crystal & method & remark & log10 of the forward rate constant in s⁻¹ (200 °C, per site at unit coverages) & log10 of the forward rate constant in s⁻¹ (300 °C, per site at unit coverages) & log10 of the forward rate constant in s⁻¹ (400 °C, per site at unit coverages) & log10 of the backward rate constant in s⁻¹ (300 °C, per site at unit coverages) \\
\hline
EtCp(ads) + O(ads) → cyclo[C(CH$_2$CH$_3$)CCHCHCH](ads) + OH(ads) on Ru(10$\bar{1}$5) & harmonic transition-state theory on rev-vdW-DF2 & this method missed its lab check on barriers & -1.6 & 0.9 & 2.7 & 1.6 \\